Simulation summary

PBEsol on r2SCAN+rVV10 geometries run on perovskite (SrZrO3)_8 containing 1 substitutional Zn at Sr positions, σ = 0, SG Pm, apc ≤ bpc ≤ cpc (remark: not checked against measurements) finished: site-averaged aa component of the Zr Born effective charge tensor = 6.00 e, average Z*bb(Zr) = 5.84 e, site-averaged BEC of Zr along c = 5.75 e, site-averaged aa component of the O Born effective charge tensor = -2.82 e, average Z*bb(O) = -2.76 e, site-averaged BEC of O along c = -2.72 e
PBEsol on r2SCAN+rVV10 geometries run on perovskite (BaZrO3)_8 containing 2 substitutional Sn at Zr positions, one quasirandom cell at its zero-stress lattice parameters, P4/mmm space group, pseudocubic axes ordered a ≤ b ≤ c (remark: not checked against measurements; its symmetry isn't settled) finished: site-averaged aa component of the Zr Born effective charge tensor = 5.97 e, average Z*bb(Zr) = 5.97 e, site-averaged BEC of Zr along c = 6.10 e, site-averaged aa component of the O Born effective charge tensor = -2.80 e, average Z*bb(O) = -2.80 e, site-averaged BEC of O along c = -2.82 e